First-principles data

* nucleophilic cleavage by F⁻ of the Si–N bond in the Si(NHSiH3)(OH)2-NHSiH3 cluster model of Si3N4 in aqueous media, 3 extra explicit H2O, [etchant] = 1 M, associative pathway: LC-ωPBE-D3(BJ)/SMD//B3LYP-D4 (remark: this method missed its lab check; the change with temperature is unreliable; ωB97M-V's Si-N barriers are far below those from measured etch rates) log10 of the Eyring rate per bond in s⁻¹ (80 °C, 1 mol/L of etchant) 0.5
* Cl⁻ production by DEA to gas-phase HfOCl2 with HfOCl as the neutral fragment: r²SCAN-D4//ωB97X-D3(BJ) (remark: not checked against measurements) thermochemical threshold energy at 0 K 1.39 eV
* clean W(110) surface, reaction [C5H4N]* + Mo(CO)6 → [C5H4N]Mo(CO)5* + CO at a full inhibitor layer of pyridine (bound by pyridine → C5H4N* + ½ H2; 4.7 per nm²), in-plane cell area 1.48 nm², pressure of the gas 10 Pa: transition-state theory on r²SCAN+rVV10 (remark: not checked against measurements; a higher saddle may lie on the way; with estimated vibrations) Arrhenius activation energy of the reaction from the adsorbed state (250 °C) 2.80 eV, log10 of the prefactor of the reaction from the adsorbed state in s⁻¹ (250 °C) 10.0, log10 of the rate constant of the reaction from the adsorbed state in s⁻¹ (250 °C) -17.0, log10 of the reverse rate constant in s⁻¹ (250 °C) 4.0, log10 of the reaction probability per collision (250 °C) -30.3
* HfSiO4 in I41/amd, vacancy of Si, charge -3, spin 1/2, about Cs symmetry, nucleus: O with 1 Si at 1.62 Å and 2 Hf at 2.26 Å, 2.22 Å from the atom with the most spin: HSE06 (remark: this charge is never the stable one) principal ¹⁷O hyperfine value (smallest in size) -66.9 MHz, principal ¹⁷O hyperfine value (middle in size) -67.2 MHz, principal ¹⁷O hyperfine value (largest in size) -107 MHz, core-polarization part of the isotropic ¹⁷O hyperfine coupling 9.67 MHz
* V_O near the a-ZrO2/a-SiO2 interface, 0.8 Å into the amorphous SiO2 from interface 1, total charge +1, reaction: H in the O vacancy → the vacancy + H on a nearby anion: r²SCAN + harmonic transition-state theory (remark: one path at one site in one model; only H's modes are counted; no tunnelling; not checked against measurements) kinetic isotope effect on the forward rate, hydrogen over deuterium (at 125 °C) 2.5, kinetic isotope effect on the forward rate, hydrogen over deuterium (at 400 °C) 1.9, kinetic isotope effect on the reverse rate, hydrogen over deuterium (at 125 °C) 4.3, kinetic isotope effect on the reverse rate, hydrogen over deuterium (at 400 °C) 2.5
* gaseous ZnMe(OtBu), name: (tert-butoxo)(methyl)zinc: binary-encounter-Bethe (BEB) theory on Hartree-Fock orbitals with an ωB97M-V threshold (remark: not checked against measurements) electron-impact ionization rate coefficient (Maxwellian electrons, kT = 2 eV) 3.3e-16 m³/s, electron-impact ionization rate coefficient (Maxwellian electrons, kT = 3 eV) 2.8e-15 m³/s, electron-impact ionization rate coefficient (Maxwellian electrons, kT = 5 eV) 2e-14 m³/s, electron-impact ionization rate coefficient (Maxwellian electrons, kT = 10 eV) 1.1e-13 m³/s
* AlN in P63mc, (10-10) cleavage through a layer of interstitial H, wurtzite-type, H sheet concentration 3.24 nm⁻², i.e. 1 per 2 (1×1) cells of the plane, no net charge, original interplanar gap of 1.79 Å at the cut, each half ending in Al and N, H at the surface following cleavage and relaxation: r2SCAN Bader charge of H 0.39 e, shortest H-N distance 1.022 Å, height of H above the outermost host atom 0.83 Å, magnetic moment of H 0.00 μB
* short-circuited Pd(111)/wurtzite GaN(0001)/Pd(111) capacitor, 8 cation layers thick, fcc Pd strained to match the film, abrupt interfaces, single domain: spin-polarized r²SCAN+rVV10 on geometries relaxed without spin (remark: the same calculation in r2SCAN+rVV10 missed its lab check; includes any change in the interface's bonding) change in the electron barrier on polarization switching (pointing away from the electrode minus toward it) 0.22 eV
* ion-pair production in the gas phase (e + MoF3Cl3 → MoF2Cl3⁺ + F⁻ + e): PBE0-D3(BJ)//ωB97X-D3(BJ) (remark: not checked against measurements) thermochemical threshold energy at 0 K 9.05 eV
* hydroxylated monoclinic HfO2(-111) slab with a terminal OH density of 2.3 nm⁻² and a bridging OH density of 2.3 nm⁻², reaction SiMe3(NMe2) → SiMe3* + NMe2* (with further changes of bonds; SiMe3(NMe2) = (dimethylamino)trimethylsilane), in-plane cell area 1.31 nm², pressure of the gas 10 Pa: transition-state theory on r²SCAN+rVV10 (remark: this method missed its lab check on sticking probabilities; a lower path may exist; with estimated vibrations) log10 of the prefactor of the reaction from the adsorbed state in s⁻¹ (250 °C) 12.7, log10 of the rate constant of the reaction from the adsorbed state in s⁻¹ (250 °C) 0.9
* diffusion of the Si self-interstitial along the Σ11 (113)[1-10] symmetric tilt grain boundary in fluorite NiSi2: RPBE (remark: not checked against measurements; the defect's lowest form includes an antisite, and might come apart) segregation energy from the same defect in bulk NiSi2 (negative if bound) -2.83 eV
* surface reaction SiClOC(CH3)(CHC(CH3)(O))(ads) → acac(ads) + SiCl(ads) on CsCl-type RuSi(110) with Ru/Si termination, acac: acetylacetonate: RPBE//rev-vdW-DF2 (remark: no saddle was found on the path) energy of the proposed path's top above the adsorbed reactant 0.71 eV
* amorphous GaZnO_x (Ga/Zn = 1/5), O atom (bonded to 1 Ga and 3 Zn; 3.11 Å from the defect) at an O vacancy holding one H (charge +1; as H on metal; the missing O was bonded to 4 Zn; nearest metals Zn at 1.7 Å, Zn at 2.1 Å, Zn at 2.7 Å, Zn at 2.7 Å and Ga at 3.2 Å): HSE06 on r²SCAN geometries (remark: such values missed their lab check; a learned potential made the glass; the sign means little, as η is near 1) quadrupole coupling C_Q of ¹⁷O 2.16 MHz
* the transition state of the gas-phase reaction Hf(CH3)2Cp2 + cyclo[NHSiH2NHSiH2] → Hf(NHSiH2NHSiH2CH3)(CH3)Cp2, singlet path; second reactant: a molecular model of a silazane ring of two Si; surface modeled: silicon nitride: ωB97X-D3(BJ) Hf-C distance (breaking bond) 2.56 Å, Hf-C Mayer bond order (breaking bond) 0.67, Si-N distance (breaking bond) 1.81 Å, Si-N Mayer bond order (breaking bond) 0.83, Hf-N distance (forming bond) 2.35 Å, Hf-N Mayer bond order (forming bond) 0.45
* Si, zirconium in an interstitial position, charge +2, spin 1, about C3v symmetry, nucleus: Si with 4 Si at 2.35 to 2.36 Å, 5.97 Å from the atom with the most spin, mean of 3 alike: r²SCAN on HSE06 geometries net spin on the atom (in its Voronoi cell) 0.006 electrons
* Li2PdAl in F-43m, DFT-r2SCAN optimised crystal structure: r²SCAN + SOC mean Fermi velocity 9.71 ×10⁵ m/s
* the first transition state in the aqueous cleavage of the Si-Si bond of SiH2(SiH3)-SiH3 (a cluster model of silicon) by NH3, 3 further explicit waters, etchant at 1 mol/L, direct path with no adduct; at this point: Si-N forms and Si-Si breaks: B3LYP-D4/C-PCM Si-Si distance (bond to the leaving group) 3.080 Å, magnitude of the imaginary frequency 137 cm-1, Si-N distance (forming bond) 1.858 Å, angle between the forming bond and the bond to the leaving group 83 degrees
* D022-TiGa3: r²SCAN + SOC (remark: not checked against measurements) product ρλ of resistivity and mean free path (constant mean free path, along a) 13.9 ×10⁻¹⁶ Ω m², product ρλ of resistivity and mean free path (constant mean free path, along c) 15.1 ×10⁻¹⁶ Ω m², product ρλ of resistivity and mean free path (constant mean free path, averaged over directions) 14.3 ×10⁻¹⁶ Ω m²
* theta-Al2O3, aluminum-site vacancy, charge 0, spin 3/2, on the Al site with 4 O at a mean 1.77 Å, about C2 symmetry, nucleus: O with 2 Al at 1.90 Å, with the most spin, mean of 2 alike: HSE06 (remark: the ground state is unsure) net p spin on the atom (in its PAW sphere) 0.714 electrons
* WCl5* + H* → WCl4* + HCl* on Si-terminated tetragonal WSi2(112): optB88-vdW//rev-vdW-DF2 (remark: the same calculation in rev-vdW-DF2 missed its lab check; close to its periodic image, so may depend on the cell's size; only an estimate, as no saddle converged; a reactant or product has no intact minimum) activation barrier from the separately adsorbed reactants 2.14 eV
* Ge–O bond cleavage in GeF3-OGe(OH)3 (a cluster model of GeO2) by HF in aqueous solution, 3 extra explicit H2O, [etchant] = 1 M, associative pathway: ωB97M-V/SMD//B3LYP-D4 (remark: this method missed its lab check) electronic energy of the fourth transition state relative to the separated reactants (H transfer) -107.8 kJ/mol, electronic energy of the fourth intermediate relative to the separated reactants (adduct) -112.5 kJ/mol, electronic energy of the fifth transition state relative to the separated reactants (Ge-O breaks) -95.0 kJ/mol, electronic energy of the product complex relative to the separated reactants -131.8 kJ/mol
* the Σ83 (119)[1-10] symmetric tilt grain boundary in diamond-cubic Ge: r2SCAN (remark: not checked against measurements; a lower structure may exist; may depend on the cell's size) work of separation 1.81 J/m²
* gaseous Co(CO)4, name: tetracarbonylcobalt: ωB97X-D3(BJ) zero-point energy 0.870 eV
* an isolated pair of neutral Mg and I atoms, lowest electronic state found, relative to the separate atoms: scalar-relativistic Hartree-Fock (remark: not checked against measurements) interaction energy (0.2 Å apart) 11158.2 eV, interaction energy (0.25 Å apart) 6891.5 eV, interaction energy (0.3 Å apart) 4595.1 eV, interaction energy (0.35 Å apart) 3206.4 eV, interaction energy (0.4 Å apart) 2271.0 eV, interaction energy (0.45 Å apart) 1644.7 eV